## the reaction Cu(hfac)* → Cu* + hfac* on Al-terminated θ-CuAl2(001), hfac: hexafluoroacetylacetonate
RPBE//rev-vdW-DF2 results
remark: the surface itself rearranges; an earlier saddle may be higher
E_a from the adsorbed reactant: 0.36 eV